Task: estimate the r2SCAN on r2SCAN+rVV10 geometries result for an O atom (in O3; bonded to 2 O) of reacted O3 (turned into CH3O3 (with CH3 from the slab, on Si)) on α-cristobalite SiO2(101) with 4.9 Si-CH3 per nm² (coverage 0.61 per nm²) (remark: other products may be lower; less sure, as electrons probably drifted into a level that the hole pulls down).
Answer: Bader charge of O with the core hole (hole charge included) 0.01 e and screening electrons gained by the adsorbate with the core hole (Bader count, which overstates charge transfer) 0.39